DFT results

r2SCAN meta-GGA predicts that perovskite lutetium nickelate (111) [Pnma, No. 62] (slab: large) has an Ead of O using r²SCAN of 2.158 eV.
r2SCAN meta-GGA predicts that the (0001) surface of Pt2In3 [P-3m1] (slab: large) has an Ead of O using r²SCAN of 1.24 eV, a CO adsorption energy using the regularized-restored SCAN (r²SCAN) functional of -0.54 eV and a r²SCAN adsorption energy difference ΔE_O − ΔE_CO of 1.773 eV.
r2SCAN meta-GGA gives trigonal As7Dy2Rh12 (3-2-11) [P-3, No. 147] an Ead of O using r²SCAN of -0.47 eV, a CO adsorption energy using the regularized-restored SCAN (r²SCAN) functional of -2.48 eV and a r²SCAN adsorption energy difference ΔE_O − ΔE_CO of 2.01 eV.
r2SCAN meta-GGA gives FeB-type YNi [Pnma] (remark: −3.66 eV and −2.50 eV on other faces) an Ead of O using r²SCAN of -2.589 eV.
r2SCAN meta-GGA predicts that tetragonal Mo2Ni (103) [I4/mmm, No. 139] has an Ead of O using r²SCAN of -1.92 eV, an Ead of C using r²SCAN of 1.41 eV and an E_ads(C) − E_ads(O) (r2SCAN) of 3.34 eV.
r2SCAN meta-GGA predicts that the (101) surface of GdNiGe [Pnma] has an Ead of O using r²SCAN of -1.941 eV.
r2SCAN meta-GGA gives orthorhombic dicobalt silicide (001) (slab: large) an Ead of O using r²SCAN of -0.63 eV.
r2SCAN meta-GGA predicts that the (10-14) surface of Sc2SbS [R-3m] has an Ead of O using r²SCAN of -1.211 eV.
r2SCAN meta-GGA gives tetragonal Al4Fe3Mn (104) [P4/mmm, No. 123] an Ead of O using r²SCAN of -1.29 eV, an Ead of C using r²SCAN of 2.62 eV and an E_ads(C) − E_ads(O) (r2SCAN) of 3.903 eV.
r2SCAN meta-GGA predicts that Ba3AuIn [Pnma] (slab: large) (remark: −2.60 eV on another face) has an Ead of O using r²SCAN of -2.95 eV.
r2SCAN meta-GGA predicts that orthorhombic Pd3Te2 (110) [Cmcm, No. 63] has an Ead of O using r²SCAN of 2.25 eV, a CO adsorption energy using the regularized-restored SCAN (r²SCAN) functional of -0.94 eV and a r²SCAN adsorption energy difference ΔE_O − ΔE_CO of 3.183 eV.
r2SCAN meta-GGA gives cubic BiFePd6 (111) [Fm-3m, No. 225] an Ead of O using r²SCAN of 0.25 eV, a CO adsorption energy using the regularized-restored SCAN (r²SCAN) functional of -1.58 eV and a r²SCAN adsorption energy difference ΔE_O − ΔE_CO of 1.834 eV.